| Compound | Symmetry | System | Functional | Remark | Result |
|---|---|---|---|---|---|
| ordered Hf$_{0.75}$Zr$_{0.25}$O$_{2}$ | Amm2 | - | hybrid DFT (HSE06) | - | calculated minimum direct energy gap 6.174 eV |
| SrZrF6 | Fm-3m | - | DFT (r2SCAN) | - | calculated minimum direct energy gap 7.741 eV |
| AgZnGaS$_{3}$ (silver zinc gallium sulfide) | Cm | biaxial ε$_{∥}$ = +2%, (001) plane | DFT (PBEsol) | - | calculated minimum direct energy gap 0.687 eV |
| ScNaV2O7 | C2 | - | hybrid DFT (HSE06) | - | calculated minimum direct energy gap 4.811 eV |
| B5PAs3Sb | R3m | - | hybrid DFT (HSE06) | - | calculated minimum direct energy gap 2.278 eV |
| Sr$_{3}$Ca$_{3}$As$_{4}$Sb$_{2}$ | P$\bar{6}$2m | - | MS-B86bl | doubtful: the gap is so narrow that the bands may be crossed or inverted | calculated minimum direct energy gap 0.929 eV |
| MgSnSi$_{2}$O$_{7}$ | C2 | constrained to the MgTiSi$_{2}$O$_{7}$ lattice | hybrid DFT (HSE06) | - | calculated minimum direct energy gap 5.935 eV; median optical transition energy 14.13 eV |
| Cs$_{2}$SnF$_{2}$Br$_{4}$ | C2/m | - | SCAN+rVV10 | - | calculated minimum direct energy gap 2.963 eV |